{"formula": "indium zinc oxide (amorphous, 1 In per 5 Zn)", "case": "H atom (of a hydroxyl; nearest O at 1.025 and 1.49 Å; its O has Zn at 1.94 Å (which has 4 O), In at 2.02 Å (4 O)) at an O vacancy holding two H (charge +2; as one H on metal and a hydroxyl; the missing O was bonded to 2 In and 2 Zn; nearest metals Zn at 1.9 Å, Zn at 1.9 Å, In at 2.6 Å, In at 2.9 Å and Zn at 3.3 Å)", "xc": "LAK on r2SCAN geometries", "remark": "such values missed their lab check, which had only other elements; a learned potential made the glass", "²H quadrupole coupling C_Q (eQV_zz/h) [MHz]": 0.138, "asymmetry parameter η of the electric field gradient tensor": 0.22}